Relaxed structures from a DFT study of an N vacancy near the interface of Si3N4 on GaN(1-100)

They can include metastable forms and reference structures, such as a clean host or a free molecule. Learned potentials proposed many of the starting structures, and made any amorphous part.

A periodic cell (Ga160H36N299Si100, charge -1), relaxed in HSE06:
595
Lattice="12.7344 10.3688 0 -12.7344 10.3688 0 -0.7444 -0.0573 24.4299" pbc="T T T"
H 7.696 9.92 -0.002
Ga -8.046 12.791 0.449
Ga 4.683 12.801 0.447
Ga 7.787 12.972 0.441
Ga -1.794 2.448 0.516
N 4.56 4.473 0.523
Ga -1.792 12.814 0.524
Ga -4.944 12.976 0.451
N 4.561 14.846 0.534
N -11.306 9.607 0.627
N 1.42 9.615 0.606
Ga 1.462 12.896 0.65
Ga 1.467 2.53 0.658
N -1.904 4.469 0.747
N -5.037 4.617 0.698
N 1.295 4.578 0.703
N -1.884 9.701 0.694
N 10.844 9.699 0.683
N 1.296 14.948 0.705
N -5.036 14.997 0.692
N -1.904 14.833 0.755
Ga -1.894 7.735 0.919
Ga 1.278 7.694 0.904
Ga 7.712 7.72 0.948
Ga -8.18 7.753 0.937
Ga 4.553 7.756 0.914
N -7.996 9.692 0.861
N 4.742 9.702 0.857
Ga -1.898 18.101 0.927
Ga 1.28 18.054 0.913
Ga -5.016 7.719 0.962
N -4.962 9.657 0.982
N 7.771 9.658 0.98
Ga -0.191 10.34 1.516
Ga 12.541 10.339 1.515
N -3.395 12.327 1.546
N 9.339 12.326 1.536
N -0.195 1.925 1.553
Ga 2.957 5.141 1.573
Ga -9.702 10.341 1.637
Ga 3.026 10.34 1.621
N -9.637 12.301 1.598
N -0.19 12.295 1.559
N 3.092 12.303 1.591
N -6.477 12.367 1.579
N 6.255 12.366 1.573
Ga 2.956 15.506 1.58
Ga -3.452 5.144 1.735
Ga 6.107 5.134 1.675
Ga -0.291 5.151 1.691
N 2.917 7.093 1.749
Ga -3.375 10.388 1.732
Ga 9.357 10.387 1.73
Ga -3.455 15.515 1.737
Ga -0.292 15.516 1.694
Ga 6.109 15.501 1.685
N -6.626 7.068 1.839
N -0.317 7.108 1.845
N 6.101 7.071 1.828
Ga -6.509 10.429 1.793
Ga 6.225 10.429 1.796
N -0.322 17.475 1.85
N 2.915 17.456 1.76
N -3.444 7.082 1.873
N -3.455 17.455 1.872
Ga -0.215 2.544 3.431
Ga 3.023 2.563 3.443
N 2.971 4.518 3.439
N -0.207 9.723 3.423
Ga -3.394 12.93 3.443
Ga -0.212 12.912 3.435
Ga 3.02 12.928 3.441
Ga 9.338 12.929 3.439
N 2.97 14.883 3.445
N -0.21 20.091 3.421
N -3.429 4.5 3.545
N -0.243 4.496 3.511
N -9.757 9.702 3.475
N 2.975 9.704 3.466
N 9.355 9.72 3.549
Ga -6.552 12.946 3.454
Ga 6.18 12.943 3.452
N -6.605 14.886 3.505
N -3.429 14.871 3.547
N -0.243 14.865 3.516
N 6.128 14.882 3.51
Ga 2.939 7.739 3.564
Ga -6.604 7.754 3.62
Ga -3.42 7.755 3.643
Ga -0.255 7.763 3.616
Ga 6.129 7.754 3.613
Ga 9.309 7.756 3.643
N -6.566 9.718 3.587
N -3.378 9.72 3.551
N 6.167 9.718 3.587
Ga -0.258 18.131 3.62
Ga 2.937 18.106 3.573
N -1.8 1.929 4.39
N 1.398 1.934 4.365
Ga 1.372 5.142 4.402
Ga 4.537 5.158 4.427
Ga -11.36 10.349 4.378
Ga -1.771 10.35 4.422
Ga 1.377 10.349 4.379
Ga 10.961 10.349 4.422
Ga -8.182 10.351 4.441
Ga 4.55 10.351 4.437
N -8.142 12.304 4.409
N -4.972 12.306 4.412
N -1.797 12.299 4.395
N 1.4 12.303 4.371
N 4.59 12.303 4.409
N 7.76 12.305 4.41
Ga 1.37 15.509 4.407
Ga 4.535 15.524 4.433
Ga -1.824 5.144 4.46
Ga -5.017 5.155 4.462
N -8.21 7.109 4.496
N -5.019 7.107 4.526
N -1.831 7.1 4.531
N 1.355 7.101 4.479
N 4.524 7.112 4.492
N 7.71 7.108 4.527
Ga -4.97 10.357 4.47
Ga 7.763 10.356 4.47
Ga -5.018 15.525 4.462
Ga -1.825 15.513 4.463
N -1.836 17.47 4.533
N 1.351 17.469 4.483
Ga 1.384 2.558 6.232
N -11.363 9.7 6.226
N 1.374 9.702 6.227
Ga 1.385 12.926 6.239
Ga -1.803 2.552 6.257
N -5.014 4.514 6.293
N -1.825 4.503 6.295
N 1.38 4.511 6.252
N 4.553 4.523 6.27
Ga -5.014 7.748 6.342
Ga -1.829 7.738 6.342
Ga 1.364 7.741 6.302
Ga 7.719 7.748 6.343
Ga -8.196 7.751 6.32
Ga 4.54 7.753 6.317
N -8.192 9.708 6.269
N -4.982 9.704 6.283
N -1.784 9.698 6.261
N 4.542 9.71 6.267
N 7.751 9.704 6.284
N 10.948 9.697 6.262
Ga -8.162 12.939 6.26
Ga -4.983 12.936 6.271
Ga -1.799 12.922 6.261
Ga 4.569 12.938 6.263
Ga 7.747 12.934 6.27
N -5.01 14.884 6.294
N -1.824 14.872 6.298
N 1.378 14.879 6.258
N 4.549 14.89 6.274
Ga -1.831 18.106 6.345
Ga 1.36 18.108 6.305
N -0.2 1.915 7.184
Ga -3.424 5.138 7.227
Ga -0.216 5.132 7.194
Ga 2.965 5.153 7.203
Ga 6.137 5.158 7.225
N -6.61 7.112 7.244
N -3.429 7.092 7.244
N -0.225 7.089 7.216
N 2.951 7.107 7.222
N 6.124 7.114 7.246
Ga -9.788 10.344 7.174
Ga -3.381 10.336 7.173
Ga -0.196 10.33 7.189
Ga 2.948 10.345 7.178
Ga 9.351 10.334 7.177
Ga -6.587 10.353 7.165
Ga 6.147 10.353 7.165
N -9.762 12.301 7.18
N -6.578 12.309 7.208
N -3.388 12.291 7.198
N -0.197 12.285 7.193
N 2.972 12.302 7.191
N 6.154 12.309 7.211
N 9.343 12.29 7.194
Ga -3.421 15.507 7.233
Ga -0.217 15.499 7.201
Ga 2.962 15.518 7.21
Ga 6.134 15.525 7.227
N -3.43 17.461 7.249
N -0.228 17.456 7.221
N 2.947 17.474 7.222
Ga -0.198 20.697 7.187
Ga -0.195 2.528 9.047
N -0.214 4.48 9.03
N 2.983 4.527 9.048
Ga -9.79 7.746 9.048
Ga -0.246 7.718 9.042
Ga 2.953 7.75 9.049
N -9.783 9.704 9.004
N -6.586 9.719 8.973
N -3.393 9.675 8.98
N -0.187 9.675 9.024
N 2.957 9.708 9.008
N 6.149 9.721 8.973
N 9.34 9.674 8.986
Ga -9.755 12.947 9.03
Ga 2.976 12.945 9.045
N -0.213 14.846 9.037
Ga -0.248 18.083 9.047
N -0.188 20.042 9.022
Ga -3.393 2.546 9.052
N -3.445 4.495 9.065
Ga -3.453 7.72 9.077
Ga -6.608 7.762 9.077
Ga 6.128 7.764 9.082
Ga -3.385 12.915 9.058
Ga -0.192 12.894 9.06
Ga -6.571 12.957 9.067
Ga 6.156 12.957 9.073
N -6.589 14.901 9.062
N -3.438 14.863 9.073
N 2.977 14.895 9.057
N 6.139 14.9 9.066
Ga -3.453 18.086 9.085
N -1.847 7.04 9.935
N 1.348 7.084 9.939
Ga -4.979 10.345 9.871
Ga -1.805 10.28 9.914
Ga 7.75 10.344 9.878
Ga 10.932 10.28 9.912
Ga -8.175 10.394 9.861
Ga 4.565 10.398 9.869
N -1.847 17.405 9.945
N 1.344 17.451 9.95
N -1.789 1.869 9.969
N 1.415 1.899 9.986
Ga -5.029 5.149 10.049
Ga -1.827 5.087 9.951
Ga 1.376 5.124 9.959
Ga 4.575 5.172 10.017
N -8.208 7.118 9.981
N -5.045 7.101 10.036
N 4.532 7.125 9.992
N 7.69 7.1 10.043
Ga -11.345 10.312 9.99
Ga 1.392 10.314 9.992
N -1.784 12.236 9.982
N -4.973 12.308 9.996
N 1.416 12.268 10.008
N 7.757 12.308 9.999
N -8.183 12.353 10
N 4.549 12.358 10.02
Ga -1.819 15.449 9.968
Ga 1.371 15.488 9.974
Ga 4.568 15.533 10.026
Ga -5.025 15.516 10.052
N -4.979 9.679 11.636
N 7.752 9.676 11.643
N -8.134 9.771 11.629
N 4.613 9.777 11.636
Ga 1.292 7.719 11.747
N -1.804 9.572 11.689
N 10.944 9.573 11.691
Ga -1.764 2.453 11.829
Ga 1.454 2.514 11.832
N -1.839 4.395 11.755
N 1.402 4.456 11.778
Ga -1.912 7.633 11.761
Ga -8.265 7.815 11.782
Ga 4.485 7.819 11.804
N 1.427 9.675 11.847
N -1.824 14.745 11.772
N 1.398 14.816 11.792
Ga -1.907 17.996 11.771
Ga 1.28 18.086 11.759
N -5.084 4.541 11.91
N 4.61 4.605 11.879
Ga -5.091 7.759 11.896
Ga 7.646 7.751 11.909
N -11.316 9.679 11.85
Ga -1.751 12.8 11.854
Ga 1.454 12.871 11.868
Ga -8.171 13.03 11.867
Ga -4.929 12.951 11.865
Ga 4.555 13.03 11.899
Ga 7.79 12.957 11.865
N -5.073 14.904 11.911
N 4.597 14.978 11.897
Ga -6.521 10.408 12.524
N -0.308 6.953 12.626
Ga -3.384 10.13 12.639
Ga 9.356 10.14 12.62
Ga 6.217 10.396 12.558
N -6.563 12.329 12.634
N -0.312 17.296 12.639
N -0.1 1.847 12.748
Ga -0.237 4.957 12.706
N 2.845 7.067 12.692
N 6.17 12.322 12.659
N 2.841 17.457 12.705
Ga -3.41 4.953 12.797
Ga 2.943 5.14 12.761
N -3.475 6.935 12.762
Ga -12.971 10.239 12.753
Ga -0.237 10.215 12.756
Ga -9.611 10.325 12.753
Ga 3.125 10.329 12.752
N -3.349 12.088 12.797
N 9.379 12.104 12.79
N -0.09 12.181 12.791
Ga -3.4 15.312 12.797
Ga -0.23 15.282 12.75
Ga 2.926 15.52 12.777
N -3.469 17.296 12.768
N -6.745 7.373 12.923
Ga -6.623 5.306 13.05
N 6.001 7.353 12.952
N -9.705 12.287 12.97
N 3.027 12.292 13.022
Ga 6.119 5.286 13.05
H -6.573 12.492 13.641
H 6.17 12.504 13.662
N 3.838 9.124 14.076
N -8.919 9.161 14.121
H -0.806 9.817 14.127
H -0.776 20.256 14.147
Si 2.665 7.948 14.209
Si -10.086 7.975 14.226
N -3.819 9.181 14.218
N 8.963 9.187 14.196
N -0.284 4.047 14.349
Si -0.31 7.43 14.289
Si -7.304 8.559 14.337
N -6.4 9.982 14.347
Si -0.313 17.758 14.303
N -3.434 3.886 14.384
N 3.179 4.324 14.414
Si -3.47 7.533 14.442
Si 5.442 8.536 14.403
N 6.372 9.947 14.384
N -3.399 14.235 14.373
N -0.228 14.341 14.395
N 3.119 14.723 14.442
Si -3.468 17.898 14.447
Si -3.152 2.195 14.511
Si -0.1 2.384 14.456
Si -3.145 12.536 14.523
Si -0.077 12.668 14.533
N 1.062 8.448 14.59
Si -9.823 13.012 14.648
N 1.031 18.799 14.609
Si 2.879 13.033 14.722
N -1.865 7.511 14.942
N -6.711 15.324 14.994
N 6.002 15.4 14.991
N -1.865 17.859 14.968
N -1.563 1.783 15.115
N -1.571 12.092 15.145
Si -4.905 10.043 15.183
Si 7.892 10.032 15.189
N 1.402 2.128 15.389
N 0.268 6.308 15.425
N 0.277 16.63 15.424
H -1.557 0.865 15.539
Si 4.482 4.388 15.531
N -4.316 6.326 15.496
N 1.433 12.363 15.502
Si 4.456 14.841 15.526
N -4.321 16.67 15.485
N -4.185 11.601 15.612
N 8.601 11.592 15.627
N 2.865 7.151 15.69
N -7.201 7.583 15.726
H -1.573 11.238 15.697
N 2.855 17.527 15.693
Si -0.352 4.83 15.849
N 5.546 7.51 15.775
N -8.47 12.993 15.81
N 4.262 13.087 15.838
Si -3.541 4.688 15.877
H -1.807 7.355 15.943
Si -3.546 15.039 15.856
Si -0.346 15.157 15.875
H -1.808 17.607 15.946
Si 6.751 6.272 16.038
Si -5.98 6.356 16.037
Si 1.258 7.467 16.082
Si 1.252 17.801 16.096
H -5.398 13.876 16.385
N -1.939 4.857 16.513
N 7.721 9.024 16.536
N -5.176 9.053 16.538
N -1.952 15.216 16.518
H 7.333 13.906 16.553
Si -8.559 7.144 16.69
Si 4.15 7.063 16.73
H 6.745 8.827 16.728
H -6.165 8.937 16.709
N -4.448 3.553 16.909
Si 4.211 10.122 16.851
N -10.515 10.465 16.902
N -4.497 13.929 16.857
N 4.255 5.321 17
N 4.268 15.786 16.998
Si 1.616 1.743 17.135
H 1.599 4.862 17.105
H 1.587 15.17 17.138
N 0.663 4.488 17.221
N 2.471 10.396 17.263
Si 1.62 11.929 17.323
Si 8.707 12.246 17.302
Si -4.098 12.252 17.29
N 0.632 14.855 17.267
H -2.907 9.799 17.36
Si -8.317 12.591 17.479
Si 4.442 12.808 17.522
N 0.9 8.002 17.605
H 9.947 9.693 17.558
N 0.775 18.382 17.57
N -1.008 9.966 17.803
N 6.597 6.243 17.9
N -6.111 6.327 17.892
Si 8.564 9.449 17.943
Si -4.227 9.486 17.873
Si -11.708 9.711 17.858
N 5.04 11.258 17.894
N -0.695 20.314 17.948
Si -1.801 5.405 18.112
N -8.903 8.113 18.085
Si -9.32 9.846 18.113
N -7.962 10.96 18.054
N -9.891 12.865 18.145
Si -1.867 15.7 18.134
N 3.603 7.884 18.199
Si 2.16 9.011 18.22
N 2.848 12.903 18.186
N -7.107 13.633 18.235
N 0.246 1.986 18.264
N -2.585 2.143 18.27
Si 5.382 5.059 18.258
N -1.725 7.093 18.258
Si -0.618 8.448 18.348
N -5.024 11.047 18.279
N 7.862 11.031 18.328
N -2.664 12.496 18.274
N 5.641 13.819 18.276
Si 5.384 15.559 18.27
N -1.843 17.398 18.319
N 0.245 12.31 18.362
Si -0.67 18.58 18.474
Si -1.225 1.053 18.709
Si 0.381 3.685 18.713
Si -1.275 11.348 18.666
Si 0.367 14.022 18.744
N -4.223 8.123 18.929
H 4.996 8.836 18.882
H 2.33 16.568 18.877
N -3.341 5.2 18.953
N 8.46 8.092 19.013
N 5.997 9.02 18.957
Si -6.518 10.631 19.029
Si 6.282 10.702 18.955
N -3.404 15.493 18.972
N -1.126 4.245 19.229
H 2.276 5.985 19.205
Si 6.841 7.557 19.224
N -10.664 9.845 19.242
N -1.164 14.571 19.244
Si -3.094 6.925 19.336
Si -5.806 7.539 19.267
Si -2.742 3.574 19.383
N -6.68 8.996 19.402
Si -2.784 13.872 19.402
Si -3.211 17.192 19.405
Si 3.413 17.385 19.421
Si 3.398 6.829 19.589
N 4.764 16.27 19.73
N 4.809 5.774 19.753
Si 2.748 2.818 19.874
N 1.548 4.08 19.946
H -5.222 4.379 19.898
Si -6.925 13.096 19.892
Si 5.809 13.172 19.904
Si 2.772 13.261 19.889
N 1.564 14.53 19.943
N -0.196 8.437 20.013
H -5.29 14.779 19.959
H -7.373 8.906 20.137
N -0.158 18.738 20.082
Si 1.444 8.893 20.42
N 11.046 10.829 20.36
N -1.71 10.855 20.386
Si -11.265 8.928 20.526
N -6.676 11.519 20.52
N 6.053 11.553 20.475
N -8.419 13.546 20.499
N 4.329 13.648 20.533
N -5.817 14.199 20.614
N 6.964 14.244 20.598
N -9.926 7.842 20.821
N -3.275 2.862 20.908
H -0.649 3.348 20.935
N 2.815 7.853 20.862
N -3.293 13.209 20.939
H -0.665 13.728 20.933
N -2.722 6.936 20.983
N -5.791 7.238 20.995
N 6.807 7.338 20.966
N -10.616 12.131 21.038
N 2.133 12.147 21.006
N -2.768 17.242 21.021
Si 4.807 4.682 21.133
Si -0.86 9.547 21.135
Si 4.796 15.197 21.117
H -2.014 6.227 21.183
H -2.064 16.534 21.236
Si -0.871 19.876 21.168
H -5.512 6.307 21.271
H 6.288 6.532 21.272
Si -2.122 1.723 21.535
N -0.638 2.535 21.54
Si 1.755 4.94 21.468
H -9.939 11.511 21.459
H 2.848 11.607 21.479
Si 1.756 15.345 21.476
Si -2.113 12.092 21.556
N -0.638 12.932 21.56
N 0.731 9.787 21.748
N -12.053 9.762 21.823
Si -4.699 3.254 21.867
N 3.364 5.139 21.862
Si -4.712 13.602 21.885
N 3.357 15.608 21.88
Si 0.952 12.688 22.137
Si 0.945 2.302 22.153
Si -6.833 11.371 22.303
Si 5.886 11.402 22.279
N 1.175 6.358 22.365
Si -2.908 7.854 22.373
Si -5.762 8.274 22.436
Si 6.927 8.317 22.431
N 1.163 16.748 22.374
Si -2.966 18.194 22.387
H -1.169 3.904 22.458
Si 2.577 7.493 22.53
N -1.714 9.089 22.543
H -1.16 14.281 22.465
Si 2.621 17.81 22.505
N -1.77 19.425 22.529
N -4.189 9.046 22.648
N 8.51 9.045 22.632
N 1.213 3.894 22.679
N -6.977 9.583 22.677
N 5.748 9.635 22.702
N 1.238 14.276 22.678
N -7.152 15.227 22.695
N 5.581 15.233 22.696
N -4.28 4.618 22.856
N -1.277 4.839 22.867
N -5.617 12.475 22.919
N 7.115 12.495 22.894
N -4.282 14.971 22.861
N -1.274 15.218 22.878
N -10.047 9.179 23.115
N 2.676 9.193 23.146
N -2.595 11.711 23.206
N 10.127 11.7 23.179
N -8.296 11.615 23.306
N 4.411 11.652 23.285
Si 0.335 5.177 23.429
Si 4.061 5.295 23.418
Si -2.878 10.037 23.384
Si 9.829 10.03 23.373
Si -11.522 10.07 23.391
Si 1.2 10.082 23.352
Si 0.339 15.552 23.435
Si 4.077 15.67 23.437
Si -5.736 5.346 23.52
Si -8.544 9.914 23.534
Si 4.181 9.949 23.535
N 0.993 11.752 23.549
Si -5.728 15.726 23.505
N 1.001 1.376 23.57
Si -2.775 5.171 23.572
N -5.82 7.042 23.645
N 6.876 7.056 23.621
Si -2.78 15.528 23.581
N -2.819 6.835 23.717
N -8.989 6.931 23.689
N 3.719 6.92 23.666
N -2.861 17.191 23.736
H 0.022 6.821 24.075
H 0.013 17.196 24.082
H -5.767 9.853 24.426
